Calculated properties

## cubic CsKTe (F-43m)
r2SCAN+D3(BJ) results
theoretical bandgap energy: 2.32 eV

## 3R-MoSe2 (R3m), -0.75% uniaxial strain along [11-20]
GFN1-xTB (tight binding) results
theoretical lowest direct band-gap energy E_dir: 1.231 eV
lab value: unstrained MoSe2 (2H, P63/mmc): smallest direct gap 1.69 eV (single crystal, 77 K, A exciton series limit, E perpendicular to c, exciton absorption series)

## rhombohedral ordered InP0.5Sb0.5 (R3m)
LDA results
average volume per atom: 29.1 Å³/atom

## CsZn2BO3Cl2 (R32)
PBEsol results
average volume per atom: 22.7 Å³/atom

## tetragonal Pd2AgGa (P4/mmm)
SCAN+rVV10 results
E_form: -0.46 eV/atom

## chalcopyrite CuGaS2 (I-42d)
rSCAN results
E_form: -0.73 eV/atom

## orthorhombic K2PdF3Cl (Amm2)
r2SCAN+D3(BJ)-ATM results
remark: doubtful
electron effective mass m*: 1.63 m_e

## SnCoGe (F-43m)
SOGGA results
remark: without LO-TO splitting
maximum zone-center phonon frequency (no LO-TO splitting): 212 cm^-1

## monoclinic Rb2AcYSe4 (P2/m)
PBEsol results
E_form: -1.75 eV/atom

## CaCuTeF (P4/nmm), -1.5% biaxial strain in the (001) plane
r2SCAN results
average volume per atom: 18.6 Å³/atom

## cubic Rh3Au (Pm-3m)
PBEsol results
incompressibility: 256 GPa

## tetragonal Ti2Co3Al (P4/mmm)
r2SCAN results
E_form: -0.49 eV/atom